Computed values

r2SCAN+SOC run on SrZrTeO6 in P-31c, electrons finished: Seebeck coefficient at 600 K (doping 1e+18 per cm³) = -619 μV/K, Seebeck coefficient at 600 K (doping 1e+19 per cm³) = -421 μV/K, Seebeck coefficient at 600 K (doping 1e+20 per cm³) = -233 μV/K, Seebeck coefficient at 600 K (doping 1e+21 per cm³) = -72 μV/K
r2SCAN+SOC run on B2 ScRh in Pm-3m, electrons (remark: The undoped crystal's own electrons and holes change the coefficient by 10 μV/K or more up to 10²¹ per cm³ at 300 K, up to 10²¹ at 600 K and up to 10²¹ at 900 K, and the second set's often at heavier doping and lower temperature too. Those values hang on the overlap, and on giving electrons and holes the same relaxation time) finished: Seebeck coefficient at 600 K (doping 1e+18 per cm³) = -5 μV/K, Seebeck coefficient at 600 K (doping 1e+19 per cm³) = -5 μV/K, Seebeck coefficient at 600 K (doping 1e+20 per cm³) = -6 μV/K, Seebeck coefficient at 600 K (doping 1e+21 per cm³) = -10 μV/K
HSE06+SOC run on Mg6Se5S in C2/m, monoclinic, n-type carriers finished: Seebeck coefficient at 600 K (doping 1e+18 per cm³) = -525 μV/K, Seebeck coefficient at 600 K (doping 1e+19 per cm³) = -329 μV/K, Seebeck coefficient at 600 K (doping 1e+20 per cm³) = -148 μV/K
HSE06+SOC run on ordered Hg0.5Cd0.5Te in R3m, rhombohedral, hole transport finished: Seebeck coefficient at 600 K (doping 1e+18 per cm³) = 257 μV/K, Seebeck coefficient at 600 K (doping 1e+19 per cm³) = 336 μV/K, Seebeck coefficient at 600 K (doping 1e+20 per cm³) = 160 μV/K, Seebeck coefficient at 600 K (doping 1e+21 per cm³) = 50 μV/K